silicon-I, (Al(Si)–Al(Si)) defect complex, charge -1, spin 1/2, about D3d symmetry, nucleus: Si with 3 Si at 2.34 to 2.35 Å and 1 Al at 2.40 Å, 2.4 Å from the atom with the most spin, mean of 6 alike by r2SCAN on HSE06 geometries => net spin on the atom (in its Voronoi cell) 0.025 electrons
initially clean monoclinic HfO2(-111) with 10.7 HBr per nm² adsorbed, 1.31 nm^2 surface supercell by r2SCAN+rVV10 (remark: a rebuilt layer, which a real surface needn't reach) => number of broken back bonds in the cell 6
cubic diamond (carbon), (C(i)–C(i)) defect complex, charge +1, spin 1/2, about C2h symmetry, nucleus: C with 4 C at 1.41 to 1.56 Å, 3.25 Å from the atom with the most spin, mean of 2 alike by DD-PBE0 on HSE06 geometries => isotropic ¹³C hyperfine coupling a 15.1 MHz, axial ¹³C hyperfine coupling b (A∥ = a + 2b) 2.92 MHz, net spin on the atom (in its Voronoi cell) 0.018 electrons
an N dangling bond (backed by two Si) with added H near the interface of Si2N2O on Si(001), 3.2 Å into the amorphous Si2N2O from interface 2 by hybrid DFT (HSE06) (remark: one site in one model; a lower structure may be missing; not checked against measurements) => binding energy (positive if bound) relative to a free H atom (charge 0 before and after) 5.13 eV, binding energy (positive if bound) relative to a free H atom (Fermi level at the VBM of Si) 5.02 eV, binding energy (positive if bound) relative to a free H atom (Fermi level at mid-gap of Si) 4.46 eV, binding energy (positive if bound) relative to a free H atom (Fermi level at the CBM of Si) 3.90 eV
amorphous InGaZnO4 of low density (4.75 g/cm³), In atom (neighbours O at 2.07, 2.07, 2.12, 2.20 and 2.26 Å; nearest metal Zn at 2.78 Å; 2.59 Å from the defect) at an O vacancy (charge +1; the missing O was bonded to 2 In, 1 Ga and 1 Zn; nearest metals Ga at 2.1 Å, In at 2.1 Å, Zn at 2.6 Å, In at 2.6 Å and Zn at 3.5 Å) by DFT (r2SCAN) (remark: a learned potential made the glass; this form is never the stable one in HSE06) => net s spin on the atom (in its PAW sphere) 0.003 electrons, net p spin on the atom (in its PAW sphere) 0.000 electrons, net d spin on the atom (in its PAW sphere) 0.001 electrons
palladium silicide (space group No. 189), freestanding [0001]-oriented nanowire, 0.56 nm in diameter,, 6-atom Pd4Si2 repeat unit, axial transport at 300 K by PBEsol + non-self-consistent spin-orbit coupling on rescaled r2SCAN geometries (remark: not checked against measurements; partly reconstructed from the ideal cut) => ballistic conductance (Fermi level shifted by -0.2 eV) 3.99 G₀, ballistic conductance (Fermi level shifted by -0.1 eV) 4.02 G₀, ballistic conductance (Fermi level shifted by +0.1 eV) 4.98 G₀, ballistic conductance (Fermi level shifted by +0.2 eV) 5.08 G₀
the gas-phase dissociative ionization e⁻ + SrMe2 → SrMe⁺ + CH3 + 2 e⁻ by ωB97M-V//ωB97X-D3(BJ) (remark: not checked against measurements) => thermochemical threshold energy at 0 K 7.16 eV
gas-phase reaction SbH2(tBu) → SbH2 + tBu by a collision-limit estimate on ωB97M-V//PBE0-D3(BJ) (remark: not checked against measurements) => log10 of an upper bound on the high-pressure rate constant in s⁻¹ (200 °C) -3.1, log10 of an upper bound on the high-pressure rate constant in s⁻¹ (300 °C) 0.7, log10 of an upper bound on the high-pressure rate constant in s⁻¹ (400 °C) 3.4